At the EV93 level, NaPtPO4 (I4/mcm) (remark: doubtful) shows a hole mass (harmonic mean over directions) of 4.928 m_e. At the r2SCAN level, Ag1 Pd1 (Fd-3m, No. 227) shows a volume of 16 Å³ per atom. According to evGW@r²SCAN, Si3GeCl8 (Pm) has a calculated band gap of 4.5 eV. At the PBEsol level, MgHgSn2P4 (I-4) shows an elastic constant C33 of 85.73 GPa, an elastic constant C44 of 38.04 GPa, a Poisson's ratio (Hill average) of 0.308, a longitudinal speed of sound in a polycrystal of 4.536 km/s, a transverse speed of sound in a polycrystal of 2.391 km/s and an elastic Debye temperature of 272.6 K.